Computed values

amorphous SiO₂ with 4.1 OH/nm², band of the O-H stretch of OH bonded to Si (one mode per cell) at the reacting site after the step O-H* + O-HfI3* → (O)2HfI2* + HI (earlier: HfI4 binds at O-H and loses I as HI), A_cell = 1.5 nm²
functional: r²SCAN+rVV10
remark: one small patch, and a learned potential made the glass; the product may have lower forms
mean internuclear distance r of the bonds taking part in the stretch: 0.962 Å
axial component of the bond's Cartesian interatomic force constant: 49.6 eV/Å²